At the ωB97M-V/SMD//B3LYP-D4 level, the aqueous cleavage of the Si-O bond of Si(OH)2-O in the ring Si(OH)2O(SiH2O)3 (a cluster model of SiO2) by HF (3 added explicit waters, c(etchant) = 1 mol/L, along the associative path) (remark: this method missed its lab check) shows an electronic energy of the reactant complex relative to the separated reactants of -36.1 kJ/mol, an electronic energy of the first transition state relative to the separated reactants (Si-F forms and 2 H transfers) of -12.0 kJ/mol, an electronic energy of the first intermediate relative to the separated reactants (adduct) of -38.3 kJ/mol, an electronic energy of the second transition state relative to the separated reactants (H transfer) of -21.6 kJ/mol, an electronic energy of the second intermediate relative to the separated reactants (adduct) of -25.6 kJ/mol and an electronic energy of the third transition state relative to the separated reactants (Si-O breaks) of -23.3 kJ/mol.
According to r²SCAN, Ge-doped rocksalt Al0.67Sc0.33N with Ge on 18.8% of cation sites and charge-compensating cation vacancies on 6.25% (cell and ions relaxed to zero stress, single Al20Sc16Ge9N48 SQS cell) (remark: the same calculation in r2SCAN+rVV10 missed its lab check) has an energy relative to the wurtzite phase of 168.9 meV per formula unit.
According to PBE0-D3(BJ)//ωB97X-D3(BJ), the gas-phase dissociative electron attachment e⁻ + CrCl4 → CrCl3 + Cl⁻ (remark: not checked against measurements) has a thermochemical threshold energy at 0 K of -1.11 eV.
At the rev-vdW-DF2 level, SiCl on CO-precovered Rh(111) (7.9 CO/nm²) (simulation cell of 1.01 nm² in the surface plane) shows a shortest bond from adsorbate Si to surface Rh of 2.28 Å and a Si-Cl bond length within the adsorbate of 2.01 Å.
According to HSE06 (partly with r2SCAN force constants) + T-matrix and Boltzmann transport, an indium atom occupying a silicon lattice site in beta-silicon nitride (orientationally averaged, -3 charge state, In displaced on relaxation into an interstitial–vacancy-like pair, without phonon–carrier scattering) (remark: the same calculation in r2SCAN missed its lab check on dopants that give free carriers; the defect's scattering is probably a little low; this method makes the pure crystal's conductivity far too high) has a lattice thermal conductivity at 300 K (1e17 defects/cm³) of 203 W/(m K), a lattice thermal conductivity at 300 K (1e18 defects/cm³) of 192 W/(m K), a lattice thermal conductivity at 300 K (1e19 defects/cm³) of 144 W/(m K) and a lattice thermal conductivity at 300 K (1e20 defects/cm³) of 59.2 W/(m K).
At the r2SCAN+rVV10 level, a 6-atom Sb cluster on a single sheet of h-BN (energetically best arrangement flat on the substrate) shows a shortest Sb-Sb distance within the cluster of 2.68 Å, a shortest distance to a surface B atom of 3.62 Å, a net Bader charge on the cluster of 0.08 e, a net Hirshfeld spin moment on the cluster of 1.8 μB and an adhesion energy against the free cluster frozen in this shape (positive if bound) of 0.88 eV.
According to HSE06 on r2SCAN+rVV10 geometries, a slab model of the orthorhombic Pca21 ZrO2 (011) surface (free-standing, 4 cation layers) (bulk polarization along c, pristine surfaces, named by the polarization of the unrelaxed slab) (remark: not checked against measurements; the film left that phase as it relaxed, and what it became depends on the search; the k-mesh can miss a band edge) has an ionisation energy (polarization's positive face) of 7.02 eV, an ionisation energy (polarization's negative face) of 7.02 eV, an electron affinity (polarization's positive face) of 1.83 eV, an electron affinity (polarization's negative face) of 1.83 eV and a computed band gap (counting any surface states) of 5.19 eV.
According to RPBE//r2SCAN+rVV10, the reaction PH3(g) → PH2* + H* (dissociative adsorption; PH2 goes to the Ga rest atom and H to the Ga adatom) at an adatom and the nearest rest atom (bare Ga and bare Ga) on GaN(0001)-(2×2)-Ga_ad, clean surface (1.05 nm² slab cell) (remark: r2SCAN+rVV10 missed its lab check on barriers) has an activation barrier (from the adsorbed state) of 0.69 eV, a transition-state energy (relative to the separated reactants) of 0.24 eV and a reverse barrier of 1.05 eV.
At the r²SCAN level, an O atom (bonded to 2 In and 2 Zn at 1.93 to 2.19 Å) in amorphous indium gallium zinc oxide with an atomic ratio of In:Ga:Zn = 3:1:1 (quenched, defect-free, sample ID 3) (remark: such values missed their lab check; a learned potential made the glass) shows a quadrupole coupling C_Q of ¹⁷O of -2.39 MHz and a field-gradient asymmetry η of 0.62.
According to r2SCAN+rVV10, the reaction Ga(HCOO)* + HCOOH(g) → Ga(HCOO)2* + H* (on O) at a top Ga atom (originally bonded to 3 O) on clean β-Ga2O3(010) (lateral cell area of 1.37 nm²) (remark: not checked against measurements; a state may be metastable; the surface is metastable, as it has a lower form) has a reaction energy of the ligand's uptake of -2.87 eV.
According to PBEsol ΔSCF on r2SCAN+rVV10 geometries, a Si atom (in C6H15NSi; bonded to H and N, and to N and 3 Ta of the surface) of reacted SiH3(NiPr2) (split into C6H16NSi (on N and Ta) and H (on Ta)) on TaN(100) (cubic, clean, distorted) (θ = 0.65 nm⁻²) (remark: its lab check passed, but had no case like this; the thin slab distorts; the surface is metastable, as it has a lower form; the slab is probably too thin, so it may be 0.4 eV off; other products may be lower) has a core-level Si 2p3/2 binding energy (from the Fermi level, calibrated to one measured line) of 100.59 eV.
According to RPBE//rev-vdW-DF2, CH3NH2* → CH3* + NH2* on Si-terminated PtSi(011) (b < a < c) (remark: not checked against measurements) has a reaction energy (each species adsorbed separately) of -1.38 eV.
At the rev-vdW-DF2 level, the reaction Ru(dmpd)2* → Ru(CH3C(CH)CHC(CH2)CH3)(dmpd)* + H* on Ru(0001) precovered with 5.0 H per nm² (1.59 nm² cell, dmpd: 2,4-dimethylpentadienyl) (remark: this method missed its lab check on clean surfaces' barriers; the search may have missed a lower arrangement of the layer; the barrier may be too low, as DFT didn't follow the whole path; no saddle, as the path falls straight to the products; the top lies below the separated reactants or products) shows an energy of the proposed path's top above the adsorbed reactant of -0.04 eV.
According to rev-vdW-DF2, an ordered monolayer of the thiol C10H5F17S (R-SH → RS* + ½ H2, R = 1H,1H,2H,2H-perfluorodecyl) on bare TiN(100) (3.2 molecules per nm², 2 per cell) (remark: this kind of calculation missed its lab check) has a monolayer thickness (from the uncoated surface's top atom to the molecules', not counting H) of 12.9 Å.
According to RPBE//PBE0-D3(BJ), the gas-phase reaction Al(MeCp)Cl2 → AlHCl2 + cyclo[C(CH2)CHCHCHCH] (remark: not checked against measurements) has a reaction enthalpy at 298 K of 147.8 kJ/mol.
According to rev-vdW-DF2, the reaction MoBr* + H* → Mo* + HBr* on Mo/N-terminated β-Mo2N(001) (remark: this method puts whole depositions too far uphill) has a reaction energy (each species adsorbed separately) of 2.40 eV.
At the r2SCAN ΔSCF on r2SCAN+rVV10 geometries level, an O atom (bonded to V) of gaseous trichlorooxovanadium (VOCl3) (one molecule in free space) (remark: its lab check passed, but lacked some of these elements) shows a core-level O 1s binding energy (from the vacuum level, calibrated to one measured line) of 538.46 eV, a core-level O 1s binding-energy shift (relative to O bonded to 2 H in gaseous H2O) of -1.44 eV, an initial-state part of the O 1s shift (relative to O bonded to 2 H in gaseous H2O) of 1.81 eV and a final-state (screening) part of the O 1s shift (relative to O bonded to 2 H in gaseous H2O) of -3.25 eV.
At the ωB97M-V//ωB97X-D3(BJ) level, the gas-phase protolysis PtCl2(CO)2 + HI → PtClI(CO)2 + HCl (remark: this method missed its lab check on activation energies) shows an activation enthalpy at 298 K (from separated reactants, singlet path) of 57.2 kJ/mol.
According to PBEsol ΔSCF on r2SCAN+rVV10 geometries, an F atom (bonded to S; one of 5 alike) of intact adsorbed SF6 on hydroxylated m-HfO2(-111) with terminal and bridging OH coverages of 2.3 and 2.3 nm⁻² (θ = 0.76 nm⁻²) (remark: its lab check passed, but had no case like this; less sure, as electrons probably drifted into a level that the hole pulls down) has a core-level F 1s binding energy (from the vacuum level of the adsorbate-free surface, calibrated to one measured line) of 693.87 eV.
According to r²SCAN, H interstitial in an amorphous In-Ga mixed oxide (In:Ga = 1:2 by moles of metal) (180-atom supercell, sample 2) (remark: a learned potential made the glass; not checked against measurements; the RPA puts such levels lower in energy) has a transition level below conduction band (+1/-1, between each charge's most stable site, counting only the hydride at -1) of -0.91 eV and a transition level below conduction band (+1/-1, between each charge's most stable site) of -0.51 eV.
At the B3LYP-D4/C-PCM level, the fourth transition state in the aqueous cleavage of the Si-N bond of Si(CH3)(NH2)2-NHSiH3 (a cluster model of SiCN) by acid hydrolysis with H3O⁺ (3 further explicit waters, etchant at 1 mol/L, associative path; at this point: Si-N breaks) shows a Si-N distance (bond to the leaving group) of 2.623 Å and a magnitude of the imaginary frequency of 79 cm-1.
According to RPBE, the Σ = 11 (332) symmetrical tilt boundary about [1-10] in f.c.c. copper (remark: the same calculation in r2SCAN missed its lab check) has a grain boundary energy of 0.631 J/m².
At the HISS level, F on O's site in amorphous In-Ga-Zn oxide (In:Ga:Zn = 1:3:6) (at an O site originally bonded to In at 2.12 Å, Zn at 2.15 Å, In at 2.29 Å, In at 2.41 Å) (remark: a learned potential made the glass; not checked against measurements; one site in one model) shows a transition level below conduction band (+1/-1) of 0.02 eV.
According to harmonic transition-state theory on r2SCAN+rVV10//rev-vdW-DF2, the bond scission of adsorbed CH3N that gives CH3* and N* on nickel (111) (remark: the same calculation in rev-vdW-DF2 missed its lab check on barriers) has a log10 of the forward rate constant in s⁻¹ (200 °C) of -4.3, a log10 of the forward rate constant in s⁻¹ (300 °C) of -1.2, a log10 of the forward rate constant in s⁻¹ (400 °C) of 0.9 and a log10 of the backward rate constant in s⁻¹ (300 °C, per site at unit coverages) of 0.9.